tetragonal CaMnRuAs2 (calcium manganese ruthenium arsenide) (I-4m2, tetragonal) was studied in r2SCAN, where its plasma frequency equals 2.83 eV, its rms Fermi velocity equals 3.50 ×10⁵ m/s, its resistivity times mean free path equals 22.7 ×10⁻¹⁶ Ω m², its lowest plasma frequency equals 2.36 eV, its highest plasma frequency equals 3.03 eV and its resistivity times mean free path along best axis equals 20.0 ×10⁻¹⁶ Ω m².

orthorhombic Pd2Ag5Ga intermetallic (Pbam, orthorhombic) was studied in r2SCAN, where its plasma frequency equals 4.95 eV, its rms Fermi velocity equals 7.12 ×10⁵ m/s, its resistivity times mean free path equals 15.7 ×10⁻¹⁶ Ω m², its lowest plasma frequency equals 4.29 eV, its highest plasma frequency equals 5.64 eV and its resistivity times mean free path along best axis equals 12.5 ×10⁻¹⁶ Ω m².

tetragonal Ca2YCu2 intermetallic (P4/mbm, tetragonal) was studied in r2SCAN, where its plasma frequency equals 2.81 eV, its rms Fermi velocity equals 3.56 ×10⁵ m/s, its resistivity times mean free path equals 24.7 ×10⁻¹⁶ Ω m², its lowest plasma frequency equals 2.35 eV, its highest plasma frequency equals 3.55 eV and its resistivity times mean free path along best axis equals 17.3 ×10⁻¹⁶ Ω m².

Within r2SCAN, tetragonal Ba2IrPtGe (barium iridium platinum germanide) (P4/nmm, tetragonal) is found to have a plasma frequency of 2.25 eV, a rms Fermi velocity of 4.44 ×10⁵ m/s, a resistivity times mean free path of 44.2 ×10⁻¹⁶ Ω m², a lowest plasma frequency of 1.19 eV, a highest plasma frequency of 2.62 eV and a resistivity times mean free path along best axis of 32.6 ×10⁻¹⁶ Ω m².

tetragonal Ni11Ge2Te4 (P4mm, tetragonal) was studied in r2SCAN+rVV10, where its plasma frequency equals 3.24 eV, its rms Fermi velocity equals 3.50 ×10⁵ m/s, its resistivity times mean free path equals 17.8 ×10⁻¹⁶ Ω m², its lowest plasma frequency equals 0.95 eV, its highest plasma frequency equals 3.91 eV and its resistivity times mean free path along best axis equals 12.4 ×10⁻¹⁶ Ω m².

Au2Ge3 (P63/mmc) was studied in r2SCAN, where its plasma frequency equals 5.84 eV, its rms Fermi velocity equals 8.45 ×10⁵ m/s, its resistivity times mean free path equals 12.8 ×10⁻¹⁶ Ω m², its lowest plasma frequency equals 5.76 eV, its highest plasma frequency equals 5.89 eV and its resistivity times mean free path along best axis equals 12.6 ×10⁻¹⁶ Ω m².

Within r2SCAN, tetragonal Ni2InGa intermetallic (P4/mmm, tetragonal) is found to have a plasma frequency of 6.54 eV, a rms Fermi velocity of 7.35 ×10⁵ m/s, a resistivity times mean free path of 8.61 ×10⁻¹⁶ Ω m², a lowest plasma frequency of 5.94 eV, a highest plasma frequency of 6.82 eV and a resistivity times mean free path along best axis of 7.83 ×10⁻¹⁶ Ω m².

Within r2SCAN, trigonal Zr4Sb2AsP (P-3m1, trigonal) is found to have a plasma frequency of 2.37 eV, a rms Fermi velocity of 4.06 ×10⁵ m/s, a resistivity times mean free path of 39.8 ×10⁻¹⁶ Ω m², a lowest plasma frequency of 1.94 eV, a highest plasma frequency of 2.55 eV and a resistivity times mean free path along best axis of 34.4 ×10⁻¹⁶ Ω m².

Within r2SCAN, orthorhombic MnPt3 intermetallic (Cmmm, orthorhombic) is found to have a plasma frequency of 6.10 eV, a rms Fermi velocity of 5.18 ×10⁵ m/s, a resistivity times mean free path of 7.60 ×10⁻¹⁶ Ω m², a lowest plasma frequency of 5.74 eV, a highest plasma frequency of 6.43 eV and a resistivity times mean free path along best axis of 6.81 ×10⁻¹⁶ Ω m².

tetragonal La3TaPd12 intermetallic (P4/mmm, tetragonal) was studied in r2SCAN, where its plasma frequency equals 3.08 eV, its rms Fermi velocity equals 6.53 ×10⁵ m/s, its resistivity times mean free path equals 35.2 ×10⁻¹⁶ Ω m², its lowest plasma frequency equals 2.63 eV, its highest plasma frequency equals 3.28 eV and its resistivity times mean free path along best axis equals 29.8 ×10⁻¹⁶ Ω m².

Within r2SCAN, Y3ScMg6 (P21/m) is found to have a plasma frequency of 2.35 eV, a rms Fermi velocity of 2.74 ×10⁵ m/s, a resistivity times mean free path of 26.7 ×10⁻¹⁶ Ω m², a lowest plasma frequency of 2.17 eV, a highest plasma frequency of 2.61 eV and a resistivity times mean free path along best axis of 22.7 ×10⁻¹⁶ Ω m².

orthorhombic ScZr14Nb intermetallic (Amm2, orthorhombic) was studied in r2SCAN, where its plasma frequency equals 2.26 eV, its rms Fermi velocity equals 2.02 ×10⁵ m/s, its resistivity times mean free path equals 21.4 ×10⁻¹⁶ Ω m², its lowest plasma frequency equals 1.71 eV, its highest plasma frequency equals 2.49 eV and its resistivity times mean free path along best axis equals 16.9 ×10⁻¹⁶ Ω m².